Calculations on Ba2P (Fm-3m) with PET-OMAD-S (machine-learned potential) (remark: without LO-TO splitting) yield a highest optical phonon frequency at Γ of 186 1/cm.

Calculations on MgAuZn2 (I-4m2) with r²SCAN (remark: without LO-TO splitting) yield a highest optical phonon frequency at Γ of 262 1/cm.